α-cristobalite SiO2(101) with a single-silanol density of 4.9 nm⁻², band of the bend of OH bonded to Ru and Si (one mode per cell) at the reacting site after the step O-Ru(C5H5)* + H2O → O-Ru(OH)* + CpH (earlier: RuCp2 binds at O-H and loses Cp as CpH), 1.6 nm² cell | PBEsol (remark: such values missed their lab check in r2SCAN+rVV10; the product may have lower forms) | harmonic wavenumber 927 cm-1